At the r2SCAN+SOC level, the (11-20) surface of Mg4Pt2GaSi (space group P-6m2) (6.5 Å film) shows a theoretical energy band gap of 0.0 eV.
According to HSE06, V5Mo7 (space group C2/m) has a theoretical energy band gap of 0.0 eV.
At the HISS level, the (001) surface of Ni8InSn2 (space group Immm) (10.9 Å film) shows a theoretical energy band gap of 0.0 eV.
According to r²SCAN, the (001) surface plane of Ag2Au6Mn (space group No. 12) (film thickness 16.4 Å) has a theoretical energy band gap of 0.0 eV.